Ag_2 cluster on Si(111):H with each top-layer Si atom bonded to one H, most stable flat-lying geometry / r²SCAN+rVV10 / r_min(Ag-Ag) within the cluster 2.60 angstrom / shortest adsorbate–H(surface) distance 2.04 angstrom / net Bader charge of the cluster 0.07 e / cluster net spin magnetic moment from Hirshfeld analysis 0.0 μ_B / adhesion energy of the cluster to the support, without cluster relaxation energy (positive = attractive) 0.72 eV
supported Ag_2 cluster on 1L HfS₂ (1T polytype), lowest-energy non-flat-lying structure / r²SCAN+rVV10 / r_min(Ag-Ag) within the cluster 2.57 angstrom / shortest adsorbate–S(surface) distance 2.70 angstrom / net Bader charge of the cluster 0.19 e / cluster net spin magnetic moment from Hirshfeld analysis 0.2 μ_B / adhesion energy of the cluster to the support, without cluster relaxation energy (positive = attractive) 0.91 eV
5-atom Ag cluster on the TiN(111) surface terminated with a monolayer of NH substituting for the next N layer, lowest-energy non-flat-lying structure / r²SCAN+rVV10 (remark: an idealized termination) / r_min(Ag-Ag) within the cluster 2.60 angstrom / shortest adsorbate–H(surface) distance 2.31 angstrom / net Bader charge of the cluster 0.44 e / cluster net spin magnetic moment from Hirshfeld analysis 0.0 μ_B / adhesion energy of the cluster to the support, without cluster relaxation energy (positive = attractive) 2.21 eV
supported Ag_5 cluster on Ru(0001) with a quarter-monolayer (2×2) adlayer of hcp-site O, most stable flat-lying geometry / r²SCAN+rVV10 (remark: the slab's magnetism may be an artefact) / r_min(Ag-Ag) within the cluster 2.75 angstrom / shortest adsorbate–Ru(surface) distance 2.77 angstrom / net Bader charge of the cluster 0.40 e / cluster net spin magnetic moment from Hirshfeld analysis 0.0 μ_B / adhesion energy of the cluster to the support, without cluster relaxation energy (positive = attractive) 7.62 eV